| compound | symmetry | observed | method | result |
|---|---|---|---|---|
| Li₃Ru₆Zn₂P₆ | I4mm | - | r2SCAN | average volume per atom 14.8 Å³/atom |
| LiAu₂I₃ | C2/m | - | r2SCAN+rVV10 | modulus of rigidity (G) 5 GPa; Young's modulus (Y) 14 GPa |
| LiCdSb | F-43m | - | the RPA on formation and cohesion (on PBEsol's orbitals) | formation energy in the random phase approximation -0.45 eV per atom; RPA atomization energy per atom 2.15 eV per atom |
| NaAlH₄ | I-4 | NaAlH4 (I41/a): formation enthalpy -27 kcal/mol, or -0.195 eV/atom (298 K) | PBE | formation energy per atom -0.11 eV per atom |
| PtAs2 | Pa-3 | density 10.778 g/cm³ (pyrite, 298 K, X-ray diffraction) | PBEsol | calculated density 10.71 g/cc |
| La₃RuI₃ | P2₁/m | - | r2SCAN+rVV10 | formation energy per atom -1.27 eV per atom |
| FeTiS2I2 | Imm2 | - | r2SCAN+rVV10 | net spin moment 0.00 μ_B/atom |
| MnTaWO₆ | P4₂nm | - | r2SCAN+U | calculated E_gap 1.72 eV |
| LiFeF₄ | Pbcn | - | HSE06 | calculated direct band gap 5.34 eV; calculated density 3.68 g/cc |
| ScRuSi | P-62m | - | PBE | net spin moment 0.00 μ_B/atom |
| Na3GdO2(O2) | P63/mmc | - | r2SCAN | net spin moment 0.00 μ_B/atom |
| SrOsO₄ | Pc | - | r2SCAN | average volume per atom 13.3 Å³/atom |